DFT results

With optB88-vdW//r²SCAN+rVV10, we obtain for the reaction MoO2(acac)2 → MoO(acac)2* + O* (MoO2(acac)2 = bis(acetylacetonato)dioxomolybdenum) at a full inhibitor layer of butanethiol (bound by BuSH → C4H9S* + ½ H2; 6.1 per nm²), less one molecule per cell, on clean W(110) surface (simulation cell cross-section 1.48 nm²) (remark: not checked against measurements; the inhibitors move aside, over an unknown barrier; the reference layer relaxed to a lower form; the top may be a constrained point on the way into the layer) an apparent barrier (transition state vs. separated reactants) of 2.28 eV and an increase in TS energy caused by the inhibitor, relative to the uninhibited surface, each at its best site of 7.74 eV.
Calculations on the reaction [C6H6N]* + Hf(NO3)4 → NO3* + [C6H6N]Hf(NO3)3 at a full inhibitor layer of aniline (bound by aniline + OH* → C6H6N* + H2O; 4.2 per nm²), less one molecule per cell, on amorphous HfO2 with 6.7 OH/nm² (simulation cell cross-section 1.19 nm²) with HSE06-D3(BJ)//r²SCAN+rVV10 (remark: not checked against measurements; from a constrained structure, not a true saddle; one patch of a glass that a learned potential made) yield an apparent barrier (transition state vs. separated reactants) of 0.28 eV and a surface reaction barrier starting from the adsorbed state of 1.06 eV.
With optB88-vdW//r²SCAN+rVV10, we obtain for the reaction [C4H9S]* + Cu(hfac)2 → hfac* + [C4H9S]Cu(hfac) (Cu(hfac)2 = bis(hexafluoroacetylacetonato)copper) at a full inhibitor layer of butanethiol (bound by BuSH → C4H9S* + ½ H2; 6.1 per nm²), less one molecule per cell, on clean Cu(111) surface (simulation cell cross-section 1.48 nm²) (remark: not checked against measurements; a surface atom is drawn up, over an unknown barrier; from a constrained structure, not a true saddle) an apparent barrier (transition state vs. separated reactants) of 0.49 eV.
Calculations on the reaction Mo(CO)6 → Mo(CO)5* + CO* at a full inhibitor layer of 1,3-dimethylimidazol-2-ylidene (bound by IMe → C5H7N2* + ½ H2; 3.4 per nm²) on bare (100) face of TiN (simulation cell cross-section 1.78 nm²) with rev-vdW-DF2//r²SCAN+rVV10 (remark: not checked against measurements; an unconfirmed saddle; its electronic state is in doubt) yield an apparent barrier (transition state vs. separated reactants) of -0.01 eV and an increase in TS energy caused by the inhibitor, relative to the uninhibited surface, each at its best site of 0.57 eV.